First-principles data

PBEsol predicts that a neutral Sr monovacancy (V_{Sr}) (4-fold site) in Sr₃Ta₂O₈ (R-3m, no. 166) (52-site supercell) has a total magnetic moment per cell of 2 μ_B. HISS+SOC gives a (010)-oriented Cs₂TiF₄Cl₂ surface (C2/m, no. 12) (6.9 Å thick film) a computed band gap of 5.69 eV.